| formula | symmetry | method | remark | heat of formation [eV atom⁻¹] |
|---|---|---|---|---|
| Sr2ZrTiO6 | P4/mmm, No. 123 | HSE | doubtful: it includes the strain energy of another functional's geometry | -3.35 |